Calculated properties

Task: estimate the r²SCAN+rVV10 result for wurtzite AlN with La on 8.33% of the cation sites ((0001) film at 0% biaxial strain, one quasi-random Al44La4N48 cell, uniform polarization reversal through the layered hexagonal structure) (remark: this method missed its lab check; real films switch at far lower fields).
Answer: intrinsic switching field from the maximum slope of the energy path, forward 37.4 MV/cm and backward intrinsic coercive field (maximum-slope estimate from the switching path) 36.8 MV/cm

Task: estimate the DFT-r2SCAN result for Mo-substituted orthorhombic Pca2_1 ZrO₂ (Mo on 6.25% of cation sites) compensated by vacancies on 3.12% of cation sites (zero stress, single Zr₂₉Mo₂O₆₄ SQS, homogeneous polarization switching via Pbcm, O ions crossing the cation planes) (remark: the same calculation in r2SCAN+rVV10 missed its lab check; real films switch at far lower fields).
Answer: intrinsic switching field from the maximum slope of the energy path, forward 15.4 MV/cm and backward intrinsic coercive field (maximum-slope estimate from the switching path) 20.3 MV/cm

Q: What does DFT-PBEsol give for ZrO₂ (Pca2₁) doped with Si at 6.25% of the cation sublattice (zero stress, single Zr₃₀Si₂O₆₄ SQS cell, homogeneous polarization switching with polar and spacer layers interchanged) (remark: the same calculation in r2SCAN+rVV10 missed its lab check; real films switch at far lower fields)?
A: The intrinsic switching field from the maximum slope of the energy path, forward is 18.5 MV/cm and the backward intrinsic coercive field (maximum-slope estimate from the switching path) is 7.0 MV/cm.

Task: estimate the DFT-r2SCAN result for Ca-substituted polar orthorhombic ZrO₂ with Ca on 3.12% of cation sites and 1.56% of the O sites vacant to compensate it ((111) film, +1% biaxial strain, Zr₃₁CaO₆₃ SQS cell, homogeneous polarization switching with polar and spacer layers interchanged) (remark: the same calculation in r2SCAN+rVV10 missed its lab check; real films switch at far lower fields).
Answer: intrinsic switching field from the maximum slope of the energy path, forward 7.1 MV/cm and backward intrinsic coercive field (maximum-slope estimate from the switching path) 6.5 MV/cm

Q: What does DFT (LDA) give for ZrO₂ (Pca2₁) doped with Ge at 6.25% of the cation sublattice ((111) film, -1% biaxial strain, Zr₃₀Ge₂O₆₄ SQS cell, homogeneous polarization switching with polar and spacer layers interchanged) (remark: the same calculation in r2SCAN+rVV10 missed its lab check; real films switch at far lower fields)?
A: The intrinsic switching field from the maximum slope of the energy path, forward is 7.4 MV/cm and the backward intrinsic coercive field (maximum-slope estimate from the switching path) is 7.4 MV/cm.

Task: estimate the DFT (LDA) result for GaN (wurtzite), Mg content 16.7% and Nb content 8.33% of cation sites (fully relaxed, one Ga₃₆Mg₈Nb₄N₄₈ SQS, uniform switching through the layered hexagonal (P6_3/mmc) structure) (remark: the same calculation in r2SCAN+rVV10 missed its lab check; real films switch at far lower fields).
Answer: intrinsic switching field from the maximum slope of the energy path, forward 30.6 MV/cm and backward intrinsic coercive field (maximum-slope estimate from the switching path) 28.9 MV/cm

Q: What does DFT-PBEsol give for polar orthorhombic (Pca21) Hf0.5Zr0.5O2 with Pb on 3.12% of the cation sites and compensating vacancies on 1.56% of the O sites (stress-free, one quasi-random Zr16Hf15PbO63 cell, uniform polarization reversal with oxygen crossing the cation planes, through Pbcm) (remark: the same calculation in r2SCAN+rVV10 missed its lab check; real films switch at far lower fields)?
A: The intrinsic switching field from the maximum slope of the energy path, forward is 15.4 MV/cm and the backward intrinsic coercive field (maximum-slope estimate from the switching path) is 15.4 MV/cm.

Q: What does r²SCAN+rVV10 give for Al- and Ta-codoped o-Hf₀.₅Zr₀.₅O₂ (Pca2₁), Al at 3.12% and Ta at 3.12% of the cation sublattice (zero stress, single Hf₁₅Zr₁₅AlTaO₆₄ SQS cell, homogeneous polarization switching with polar and spacer layers interchanged) (remark: this method missed its lab check; another path to the same state is lower; real films switch at far lower fields)?
A: The intrinsic switching field from the maximum slope of the energy path, forward is 12.9 MV/cm and the backward intrinsic coercive field (maximum-slope estimate from the switching path) is 13.3 MV/cm.